Formula	Space group	Case	Theory	E_vac − EF [eV]
hexagonal Ru7B3	#186	(10-11) facet, B termination above 4 Ru	r2SCAN	4.8